trigonal Ba₂Cu₂BiAs (space group P3̄m1, trigonal), 2/2 SL
functional: HSE06
remark: doubtful: it includes the strain energy of another functional's geometry
ΔH_f: -0.8 eV atom⁻¹

ScTaIr2Sb2 (space group Pmn21)
functional: vdW-DF-C09
remark: doubtful: it includes the strain energy of another functional's geometry
ΔH_f: -0.7 eV atom⁻¹

monoclinic IrGaSi (space group P2/m, monoclinic), 1/1 SL
functional: TM
remark: doubtful: it includes the strain energy of another functional's geometry
ΔH_f: -0.5 eV atom⁻¹

post-perovskite MgGeO₃ (space group Cmcm, orthorhombic)
functional: SCAN
remark: doubtful: it includes the strain energy of another functional's geometry
ΔH_f: -2.3 eV atom⁻¹
experiment: MgGeO3 (phase not stated): formation enthalpy -1208.3 kJ/mol, or -2.5046 eV/atom (298 K)